First-principles data

Q: What does RPBE//r2SCAN+rVV10 give for the reaction O-SiH3* + O3 → O-SiH2(OOOH)* (oxidant's insertion; following O-H* + SiH3(NiPr2) → O-SiH3* + HNiPr2; the grafted Si is bonded to one O of the surface) on α-cristobalite SiO2(101) surface with a single-silanol density of 4.9 nm⁻² (1.63 nm² cell) (remark: not checked against measurements; one determinant describes ozone poorly)?
A: The forward reaction barrier from the adsorbed state is 0.38 eV, the ΔETS with reactants at infinite separation as reference is 0.45 eV, the reverse barrier height Eb,rev is 3.47 eV and the energetic span of the reaction path (largest rise from any state to a later one) is 0.45 eV.